Computed values

We ran SCAN on Ta2O3 (C2/c) and found that its calculated energy gap is 0.00 eV.

When NiPtMoW (Pmmm, #47) is calculated with TM, the formation enthalpy is -0.08 eV/atom.

We ran r2SCAN on Mg4OTe3 (R3m, #160) and found that its density is 3.689 g cm⁻³, its mean nearest-neighbor separation is 2.491 Å, its a is 4.276 Å, its c lattice constant is 42.30 Å and its mean bond length between the O site and its 4 nearest neighbours is 2.359 Å.

We ran PBEsol on InAlS2 (I4/mcm) (remark: without LO-TO splitting) and found that its ω_max(Γ) is 507 cm⁻¹.